## α-Al2O3, Re-for-Al substitution (ReAl), net spin 3 μB at charge +1 and 2 μB at charge 0
DFT (r2SCAN) results
remark: such values missed their lab check
emission FWHM at 0 K for electron capture in charge state +1: 0.71 eV
emission FWHM at 0 K for hole capture in charge state 0: 0.72 eV

## monoclinic HfO2 [P2_1/c], H at an interstitial site complexed with a Sn-for-Hf substitution (H_{i}–Sn_{Hf}), net spin 1 μB at charge 0 and 0 μB at charge -1, in a metastable form at charge 0
HISS results
remark: one charge is never the lowest (negative U); it has rearranged away from the named sites; one vibration describes it poorly; the host also self-traps holes; such values missed their lab check
emission FWHM at 0 K for hole capture in charge state -1: 0.59 eV

## amorphous In-Zn oxide (In:Zn = 1:2), O atom (bonded to 1 In and 3 Zn; 3.47 Å from the defect) (the lower in shift of 2 such) at an O vacancy with one H 4.2 Å away (charge -1; as H on metal; the missing O was bonded to 2 In and 2 Zn; the metals nearest to the vacant site are In at 1.6 Å, Zn at 2.0 Å, Zn at 2.5 Å, In at 3.1 Å and Zn at 3.3 Å)
DFT (r2SCAN) results
remark: not checked against measurements; a learned potential made the glass; it may ionize in a larger cell; metals trap two of the electrons, and in HSE06 such forms are almost never as stable as charge +1; without the cell's charged background, about 0.2 eV higher per unit of positive charge; with the core hole its sign may differ
initial-state ΔBE(O 1s) vs. the O mean in the defect-free film: -0.39 eV
ΔE_B(O 1s, initial state) with respect to the same site in the defect-free cell: -0.40 eV

## cubic GaAs, vacancy on the Ga sublattice complexed with a S-for-As substitution (VGa–SAs), net spin 1 μB at charge -1 and 0 μB at charge -2
DFT (r2SCAN) results
remark: such values missed their lab check
emission FWHM at 0 K for electron capture in charge state -1: 0.11 eV
emission FWHM at 0 K for hole capture in charge state -2: 0.08 eV

## glassy Ga2O3, one Kr atom, at one cell's bottleneck, in a ring of 5 Ga and 5 O atoms, centred 1.58 Å from the nearest atom of the undisturbed glass, closest contact Kr to Ga 2.58 Å, at the transition state
r²SCAN+rVV10 results
remark: a learned potential made the glass; bonds of the glass change; a lower path may be missing
Kr Bader charge: 0.02 e
largest single-atom displacement of the glass network: 1.31 angstrom
strain energy stored in the glass: 2.58 eV
ΔE_strain remaining in the host after gas removal: 0.64 eV

## MoCl5 adsorbed on bare β-Si3N4(0001), coverage 0.67 per nm², reacted: split into MoCl3 (on N and Si) and 2 × Cl (on Si), 2 Mo-Cl bonds opened
HSE06-D3//r²SCAN+rVV10 results
remark: not checked against measurements; the surface is metastable, as it has a lower form; other products may be lower
adsorption energy with surface reaction, referenced to the gas-phase molecule (exothermic negative): -8.36 eV

## α-cristobalite SiO2(101) surface with 4.9 single silanol groups per nm², N atom (in C4H11N2Sb; bonded to 2 C and Sb) of the adsorbed product of the step O-Sb(NMe2)2* + H → O-Sb(NMe2)(NMeCH2)* + H2 (earlier: Sb(NMe2)3 binds at O-H and loses NMe2 as HNMe2), coverage 0.61 per nm²
HSE06 ΔSCF on r²SCAN+rVV10 geometries results
remark: its lab check passed, but had no case like this; the product may have lower forms; less sure, as electrons probably drifted into a level that the hole pulls down
BE(N 1s) relative to E_vac of the surface prior to adsorption (single-line experimental calibration): 404.56 eV

## Mo [Im-3m], W-O pair (W on Mo's site and interstitial O), 108-site supercell, 4.85 Å apart, sharing 1 host neighbour, O beside 6 Mo
DFT (r2SCAN) results
change in relaxation volume upon pair formation: 0.0 Å3
largest shift in position of any host atom: 0.37 angstrom
Bader charge on W: -0.12 e
minimum W-Mo distance: 2.69 angstrom
displacement of W from the ideal lattice site: 0.12 angstrom
Bader charge on O: -1.28 e

## bare Ru(0001), band of the umbrella of CH3 bonded to N (mixed with the antisymmetric deformation of CH3 bonded to N; 10 modes per cell) at the reacting site after the step Ta(NMe2)5 → Ta(NMe2)4* + NMe2*, 1.0 nm² cell
r²SCAN+rVV10 results
remark: such values missed their lab check in r2SCAN+rVV10; the product may have lower forms
intensity-weighted ⟨ν̃_harm⟩: 1443 1/cm
harmonic frequency with H replaced by D: 1084 1/cm

## diamond cubic Si [Fd-3m], Cu at an interstitial site complexed with Sn on a lattice site (Cu_{i}–Sn_{Si}), charge 0, spin 1/2, about C2v symmetry, nucleus: Cu with 9 Si at 2.44 to 2.79 Å and 1 Sn at 2.77 Å, part of the defect and with the most spin
hybrid DFT (HSE06) results
remark: not checked against measurements; probably depends on the cell's size
nuclear quadrupole coupling constant e²qQ/h of ⁶³Cu: 4.44 MHz
η_Q: 0.32

## GaN (P63mc) with Ca on 1.39% of the Ga sites (6.1×10²⁰ cm⁻³), periodic array of neutral dopants, at the undoped r2SCAN lattice
DFT (r2SCAN) results
remark: not checked against measurements
mean linear strain ε_lin if the fixed-cell constraint were released: 0.221 %
strain along the c axis if the cell were allowed to relax: 0.174 %
strain normal to the c axis if the cell were allowed to relax: 0.245 %
(Δa/a)/N_dopant: 3.63 Å3
theoretical bandgap variation arising from impurity-induced lattice strain alone: -0.042 eV

## zircon-type ZrSiO4, P-for-Si substitution complexed with a F-for-O substitution (PSi–FO), charge -1, spin 1/2, about C1 symmetry, nucleus: Zr with 7 O at 2.14 to 2.33 Å and 1 F at 2.18 Å, with the most spin
PBEsol on HSE06 geometries results
remark: hardly checked against measurements for such a metal; this charge is never the stable one; the orbital term is left out, and may be large; the isotropic part lacks core polarization
axial hyperfine parameter b of ⁹¹Zr (defined by A∥ = a + 2b): 10.2 MHz

## 4H-SiC [P6_3mc], H at an interstitial site complexed with a Ga-for-Si substitution (H_{i}–Ga_{Si}), 4H polytype, charge -1, spin 1/2, on the quasi-cubic site of Si, about Cs symmetry, nucleus: Ga with 4 C at 1.99 to 2.01 Å, part of the defect, 2.42 Å from the atom with the most spin
PBEsol on HSE06 geometries results
remark: this charge is never the stable one; the isotropic part lacks core polarization
isotropic hyperfine parameter a(⁶⁹Ga): 76.6 MHz
b(⁶⁹Ga) (axial hf term, A∥ = a + 2b): 4.25 MHz

## NbC [Fm-3m], interstitial Na (Na_{i}) diffusion
DFT (r2SCAN) results
Bader charge on Na in the most stable configuration: 0.64 e
Na magnetic moment in the lowest-energy configuration: 0 Bohr magnetons
defect relaxation volume in the ground state: 17.7 Å3
shortest Na–C interatomic distance in the most stable configuration: 2.26 angstrom
shortest Na–Nb interatomic distance in the most stable configuration: 2.41 angstrom

## amorphous Al2O3 film on amorphous InGaZnO4, Ga atom (bonded to 4 O at 1.82 to 1.87 Å; 1.8 Å from the defect's centre; 2.5 Å into the amorphous InGaZnO4 from the interface) at an O vacancy (charge +2; 3.9 Å into the amorphous InGaZnO4 from the interface) in a stack
HSE06 ΔSCF results
remark: atoms' shifts narrowly missed their lab check; one small model of the interface; includes a wider rearrangement of the stack; an unsure alignment
Ga 2p core-level shift with respect to the mean binding energy in the interior of a-InGaZnO4 without the defect: -0.09 eV

## free-standing (101) slab of polar orthorhombic (Pca21) ZrO2 with 8 cation layers, polar axis c, with 1 × (3 O replaced by 2 N) on each face per 37 Å² cell, faces named by its polarization as cut
r²SCAN on r²SCAN+rVV10 geometries results
remark: not checked against measurements; the film left that phase as it relaxed, and what it became depends on the search; the bare film is only metastable
ΔE per 3 O → 2 N substitution (vs. bare film, NH3 in, H2O out, negative if favorable): 3.923 eV

## N2H4* → 2 NH2* on CH2CHCH2-precovered Ir(111) (2.9 CH2CHCH2/nm²), 1.03 nm² cell
harmonic transition-state theory on RPBE//rev-vdW-DF2 results
remark: the layer rearranges into a higher form than its reference, and a lower one may exist
base-10 logarithm of the forward reaction rate constant in s⁻¹ at 200 °C: 8.0
base-10 logarithm of the forward reaction rate constant in s⁻¹ at 300 °C: 8.7
base-10 logarithm of the forward reaction rate constant in s⁻¹ at 400 °C: 9.3
log₁₀(k_−1/s⁻¹), reverse step, per site with θ = 1 for each reacting adsorbate, T = 300 °C: 0.1

## non-crystalline In2O3, O atom (bonded to 3 In at 2.06 to 2.35 Å), defect-free, quenched sample 5
r²SCAN with semicore states results
remark: such values missed their lab check; a learned potential made the glass
¹⁷O quadrupole coupling constant (C_Q): 4.84 MHz

## amorphous In-Zn oxide (In:Zn = 5:1), Zn atom (bonded to 5 O; 3.59 Å from the defect) at interstitial H (charge -1; as H on metal; nearest metals In at 1.9 Å, In at 2.0 Å, In at 2.9 Å, Zn at 3.1 Å and Zn at 3.4 Å)
DFT (r2SCAN) results
remark: such values missed their lab check; a learned potential made the glass; usually not the lowest form at this charge
QCC C_Q for Zn-67: 11.7 MHz
asymmetry parameter η of the electric field gradient tensor: 0.63

## Pd2Si [P-62m], Fe at an interstitial site (Fe_{i})
PBEsol on r²SCAN geometries results
remark: not checked against measurements
dissolution energy of Fe, referenced to bulk Fe: 1.12 eV

## amorphous oxide of Ga and Zn in the atomic ratio 1:1, Ga atom (neighbours O at 1.82, 1.83 and 1.93 Å; H at 1.63 Å; nearest metal Ga at 3.05 Å; 1.63 Å from the defect) at an O vacancy holding one H (charge +1; as H on metal; the missing O was bonded to 1 Ga and 2 Zn; nearest metals Ga at 1.7 Å, Zn at 2.0 Å, Zn at 2.2 Å, Zn at 2.9 Å and Zn at 3.8 Å)
HSE06 on r²SCAN geometries results
remark: such values missed their lab check; a learned potential made the glass
gallium-71 quadrupolar coupling C_Q: 15.9 MHz
asymmetry parameter η of the electric field gradient tensor: 0.57

## orthorhombic GeSe, Nb-for-Ge substitution (NbGe)
DD-RSH-CAM results
remark: less sure for a partly filled d or f shell; a charge may not be stable
(2+/1+) CTL above the VBM: 0.10 eV
(2+/1+) CTL below the CBM: 1.21 eV
(0/1−) CTL above the VBM: 1.23 eV
(0/1−) CTL below the CBM: 0.07 eV

## Cu2Al3 [P-3m1], unsupported Ø 0.62 nm nanowire with [10-10] axial orientation, made, 15 atoms per repeat, as Al9Cu6
DFT (r2SCAN) results
remark: not checked against measurements; magnetic here, unlike the bulk, perhaps spuriously
energy ΔE above the bulk crystalline phase (T = 0 K): 0.902 eV/atom
excess energy per unit nominal surface area at 0 K: 1.56 J/m2

## wurtzite GaN alloyed with Mg and Si at 16.7% and 16.7% of the cation sites, respectively, (0001) film at -2% biaxial strain, one quasi-random Ga32Mg8Si8N48 cell, lowest unconstrained path found for polarization reversal in 48 formula units
DFT (PBEsol) results
remark: not checked against measurements
ferroelectric switching barrier: 106.5 meV per formula unit

## MgO [Fm-3m], Sc on Mg's site next to a vacancy of Mg, charge 0, spin 1/2, about Cs symmetry, nucleus: O with 5 Mg at 2.00 to 2.06 Å, 3.06 Å from the atom with the most spin
hybrid DFT (HSE06) results
remark: HSE06, which gave the structure, may spread the hole too far
p-projected spin magnetization within the atom's PAW sphere: 0.031 electrons

## amorphous BN with sp² bonding, reaction B-N + HBr → B-Br + H-N of one molecule with one B-N bond, at one 1.46 Å bond picked as typical, with the attacked B bonded to 3 N, and the leaving N to 3 B at angles of 121° and 129° to the bond
r²SCAN+rVV10 results
remark: the glass is a bond-switching model; the molecule splits at another bond first; the attacked bond doesn't fully break
ZPE correction to ΔE_rxn (relative to the separated gas molecule and glass): 0.18 eV

## HfZrO4 [Pc], La-for-Zr substitution complexed with an Al-for-Zr substitution (LaZr–AlZr), polar orthorhombic phase, Hf and Zr in alternate (001) planes, charge -1, spin 1/2, about C1 symmetry, nucleus: Hf with 7 O at 2.05 to 2.21 Å, 2.21 Å from the atom with the most spin
hybrid DFT (HSE06) results
remark: this charge is never the stable one; the isotropic part lacks core polarization
smallest-magnitude principal value of the ¹⁷⁷Hf hyperfine tensor: -22.3 MHz
hafnium-177 hyperfine interaction tensor eigenvalue with the middle absolute value: -23.0 MHz
hafnium-177 hyperfine interaction tensor eigenvalue farthest from zero: -24.7 MHz

## 6-atom Zn cluster on clean beta-phase Mo2N(001), unreacted with the surface
RPBE results
remark: the same calculation in r2SCAN+rVV10 missed its lab check
heaped or upright minus flat-lying energy difference: 0.84 eV

## alpha-GaN, vacancy on the N sublattice complexed with a Cd-for-Ga substitution (VN–CdGa), charge +2, atom: Cd with 3 N at 2.14 Å, part of the defect
DFT (r2SCAN) results
ground-state partial charge on cadmium from Bader analysis: 0.90 e

## amorphous oxide of In and Zn in the atomic ratio 2:1, O atom (bonded to 3 In and 1 Zn; 3.51 Å from the defect) (the higher in coupling of 2 such) at an O vacancy holding one H (charge -1; as H on metal; the missing O was bonded to 3 In; nearest metals In at 1.8 Å, In at 2.1 Å, In at 2.7 Å, In at 3.5 Å and In at 3.6 Å)
HSE06 on r²SCAN geometries results
remark: such values missed their lab check; a learned potential made the glass; it may ionize in a larger cell; metals trap two of the electrons, and in HSE06 such forms are almost never as stable as charge +1
¹⁷O quadrupole coupling constant (C_Q): 3.41 MHz

## Ni2Si [Pnma], La on Si's site
RPBE on r²SCAN geometries results
remark: not checked against measurements
defect formation energy of dissolved La, chemical potentials fixed by bulk La and bulk Si: 3.17 eV

## amorphous InGaZnO4 cooled from the melt at 3 K/ps, Ga atom (bonded to 4 O; 3.61 Å from the defect) at interstitial H (charge -1; as H on metal; nearest metals Ga at 1.8 Å, In at 1.9 Å, Ga at 2.6 Å, In at 2.8 Å and Zn at 3.5 Å)
LAK on r²SCAN geometries results
remark: such values missed their lab check; a learned potential made the glass; usually not the lowest form at this charge; includes a lasting rearrangement of the glass
gallium-71 quadrupolar coupling C_Q: -19.7 MHz